Computed values

Task: estimate the r2SCAN+rVV10 result for a surface Ti atom (bonded to 5 O, and to O of the adsorbate; 0.7 Å below the adsorbate-free surface's top heavy atom) beside intact adsorbed acetic acid on clean anatase TiO₂(101) (adsorption density 0.86 nm⁻²).
Answer: shortest bond length Ti-O 1.82 Å, longest bond length Ti-O 2.09 Å and bond length Ti-O (to the adsorbate) 2.09 Å